Simulation summary

When a Ga atom (with a share of the trapped electrons; neighbours O at 1.84, 1.91 and 1.97 Å; nearest metal Ga at 2.43 Å; 1.39 Å from the defect) at an O vacancy with one H 2.9 Å away (charge -1; as H on metal; the missing O was bonded to 4 Ga; the metals nearest to the vacant site are Ga at 1.4 Å, Ga at 1.5 Å, Ga at 2.4 Å, Ga at 3.5 Å and Ga at 3.8 Å) in indium gallium oxide (amorphous, 1 In per 5 Ga) is calculated with HSE06 ΔSCF on r²SCAN geometries (remark: not checked against measurements; a learned potential made the glass; metals trap two of the electrons, and in HSE06 such forms are almost never as stable as charge +1; without the cell's charged background, about 0.2 eV higher per unit of positive charge), the ΔEB(Ga 2p) with respect to the pristine-film Ga average is -0.72 eV.